formula  symmetry  functional  volumetric mass density [g/cm^3]  energy above the lowest-energy combination of other phases [meV per atom]  D(E_F) [per eV per atom]
Ti3N5 (titanium nitride)  P4/mmm  PBEsol  4.32  106  0.45